First-principles data

Task: estimate the DFT (LDA) result for the CaMnIrGe2 (100) surface in I-4m2, no. 119 (8.0 Å thick layer).
Answer: calculated energy gap 0.00 eV

Q: What does DFT-HSE06 give for the point defect Ca_Ag^{×} (site 1 of 3) in CaAg6Al6 in C2/m, no. 12 (26 atoms per supercell)?
A: The N(E) within ~0.4 eV of E_F is 0.221 states/eV per atom.